First-principles data

| Compound | Symmetry | Theory | ΔHf [eV atom⁻¹] |
|---|---|---|---|
| rhombohedral Ni₂PtTe₃Se₃ | R3 | rev-vdW-DF2 | -0.30 |